β-Si3N4(0001), surface coverage 6.0 NH2 nm⁻² and 6.0 NH nm⁻², reaction N-SiH2(NEt2)* + NH2 → N-SiH(NH2)(NEt2)* + H (ligand's substitution by a radical; following N-H* + SiH2(NEt2)2 → N-SiH2(NEt2)* + HNEt2; the grafted Si is bonded to one NH of the surface), cell cross-section 1.50 nm² parallel to the surface; r²SCAN+rVV10; transition-state interatomic distance of the Si–N bond made in the reaction: 2.23 Å; R(Si-H) in the transition-state geometry, bond broken: 1.56 Å; minimum possible magnitude of the imaginary frequency at the saddle point: 156 1/cm